Calculated properties

Task: estimate the HSE06 result for a two-dimensional crystal of ordered Hf0.8Zr0.2Se2 (+0.75% biaxial strain in its plane).
Answer: IP 6.27 eV